DFT results

Compound	Symmetry	Method	Shear modulus [GPa]	Modulus of elasticity [GPa]
Na2Ba6Si4O15	P21/c	DFT-r2SCAN	44	111
CoPr2N3	Immm	r2SCAN+rVV10	101	253
TlPd5Mg2	Pbam	DFT-r2SCAN	51	134
ZnV9	Cmmm	DFT-r2SCAN	23	65
ZrNbB3	Cmcm	DFT-r2SCAN	222	516
Mo15BiY16O48	P-1	r2SCAN+U	69	184
C5H4O2N4	P-1	r2SCAN+rVV10	5	14
Zr3N2	Immm	DFT-r2SCAN	113	284